Computed values

Ge2O≡Si• center near the interface of HfO2/SiO2 with Si0.75Ge0.25(001) coherently strained to Si, 0.4 Å into the Si0.75Ge0.25 from interface 4, the lower (001) face of Si0.75Ge0.25 against SiO2, total charge 0, reaction: Si-H → bare Si + H on a nearby anion | HISS (remark: one path at one site in one model; the same calculation in HSE06 missed its lab check) | forward energy barrier 2.90 eV
a-Ga2O3, O atom (neighbours Ga at 1.85 Å (which has 4 O), Ga at 1.85 Å (4 O), Ga at 2.05 Å (4 O); 2.84 Å from the defect) at an O vacancy (charge +1; the missing O was bonded to 3 Ga; nearest metals Ga at 1.8 Å, Ga at 1.9 Å, Ga at 2.6 Å, Ga at 3.1 Å and Ga at 3.5 Å) | LAK on r2SCAN geometries (remark: a learned potential made the glass; this form is never the stable one in HSE06) | s-projected atomic spin population (PAW sphere) 0.010 electrons | l = 1 projected spin population in the atom's PAW augmentation sphere 0.053 electrons
m-hafnium(IV) oxide, W_Hf, charge 0, spin 1, about C1 symmetry, nucleus: Hf with 7 O at 2.05 to 2.24 Å, 3.42 Å from the atom with the most spin | HSE06 (remark: hardly checked against measurements for such a metal; the isotropic part lacks core polarization) | isotropic hyperfine coupling constant of ¹⁷⁷Hf 5.21 MHz | ¹⁷⁷Hf anisotropic hyperfine parameter b (A∥ = a + 2b) 0.20 MHz
aqueous cleavage of the Si-H bond of Si(SiH3)3-H (a cluster model of silicon) by HF with acetic acid, reactants plus 3 explicit H2O, preformed etchant complex conc. 1 M, direct non-adduct route | PBE0-D3(BJ)/SMD//B3LYP-D4 (remark: this method missed its lab check; the change with temperature is unreliable) | common logarithm of the transition-state theory (TST) rate per bond per second with 1 molar pre-associated etchant at 80 °C -1.8
the gas-phase dissociative electron attachment e⁻ + Ta(vinyl)Cl4 → TaCl4⁻ + C2H3 | PBE0-D3(BJ)//ωB97X-D3(BJ) (remark: not checked against measurements; a ground state's spin is unsure) | thermochemical onset at 0 K 0.90 eV
an isolated pair of neutral Pd and Sn atoms, lowest electronic state found, classical scattering by the repulsive part of the potential, by centre-of-mass energy | scalar-relativistic PBE0 (remark: not checked against measurements) | elastic momentum-transfer cross section Q_m at 100 eV 5.32 Å² | elastic momentum-transfer cross section Q_m at 300 eV 3.47 Å² | elastic momentum-transfer cross section Q_m at 1000 eV 1.94 Å² | elastic momentum-transfer cross section Q_m at 3000 eV 1.06 Å²
(2×1)-reconstructed Si0.5Ge0.5(100) surface with each dimer atom terminated by one hydrogen atom, etch step (*GeH)(*Si)2SiF + HF(g) → (*Si)2SiF2 + *GeH2 (HF breaking the Si-Ge dimer bond), initial coordination shell of Si: F at 1.62 Å, two Si at 2.35 and 2.36 Å, Ge at 2.46 Å, rupture of the 2.46 Å bond, supercell area 1.22 nm² | rev-vdW-DF2//r2SCAN+rVV10 (remark: not checked against measurements; one random arrangement of the alloy) | adsorption energy E_ads before reaction (negative = exothermic) -0.35 eV | reaction energy ΔE_r (product relative to isolated reactants) -1.35 eV
Na substituting for W in free-standing monolayer 2H-WSe2 | r2SCAN+rVV10 (remark: a lower bound, as the guest's own compounds aren't counted; not checked against measurements) | formation energy of the neutral defect under W-rich conditions, with μ_Na referenced to bcc Na 3.83 eV | formation energy of the neutral defect under Se-rich conditions, with μ_Na referenced to bcc Na 2.21 eV
a-InGaZnO4, O atom (bonded to 1 Ga and 3 Zn; 2.89 Å from the defect) at an O vacancy (charge +2; the missing O was bonded to 1 Ga and 2 Zn; nearest metals Zn at 2.0 Å, Zn at 2.0 Å, Ga at 2.6 Å, Ga at 2.9 Å and In at 3.7 Å) | r²SCAN (remark: not checked against measurements; a learned potential made the glass; includes a lasting rearrangement of the glass; without the cell's charged background, about 0.2 eV higher per unit of positive charge; with the core hole its sign may differ) | initial-state ΔBE(O 1s) vs. the O mean in the defect-free film 0.48 eV | O 1s BE shift (initial state only, same atom, defective minus pristine) 0.14 eV
amorphous In-Ga-Zn oxide (In:Ga:Zn = 10:1:1), O atom (bonded to 3 In and 1 Ga at 2.01 to 2.20 Å), defect-free, quenched sample 3 | r2SCAN with semicore states (remark: such values missed their lab check; a learned potential made the glass) | ¹⁷O C_Q -1.92 MHz
free-standing (-101) slab of monoclinic (P21/c) ZrO2 with 8 cation layers, NH-for-O exchange at a coverage of 1 per 35 Å² on each surface | r2SCAN+rVV10 (remark: not checked against measurements) | distance between cation planes 1 and 2, counting inward from the surface (average of top and bottom faces) 1.804 Å | distance between cation planes 2 and 3, counting inward from the surface (average of top and bottom faces) 1.974 Å | distance between cation planes 3 and 4, counting inward from the surface (average of top and bottom faces) 1.994 Å | distance between cation planes 4 and 5, counting inward from the surface (average of top and bottom faces) 1.960 Å
non-crystalline In–Ga–Zn oxide with [In]:[Ga]:[Zn] = 3:1:1, hydroxyl's O at interstitial H (charge -1; with two electrons trapped on metals) | r²SCAN (remark: such values missed their lab check; a learned potential made the glass; most sites may ionize in a larger cell; most sites include a lasting rearrangement of the glass; most sites are probably less stable than at charge +1) | mean absolute ¹⁷O NQCC (C_Q) of 15 oxygen sites 5.99 MHz | minimum magnitude of the ¹⁷O quadrupolar coupling constant C_Q over 15 sites 2.95 MHz | ¹⁷O NMR quadrupolar coupling magnitude abs(C_Q), highest of 15 sites 7.44 MHz | variability (1 SD) in the magnitude of the ¹⁷O QCC (C_Q) across 15 sites 1.17 MHz | size of the quadrupole coupling C_Q of ¹⁷O (mean over the 5 sites where it's bonded to 2 In) 6.53 MHz | mean magnitude of the ¹⁷O quadrupolar coupling constant C_Q over the 3 sites coordinated by 2 In and 1 Zn 4.99 MHz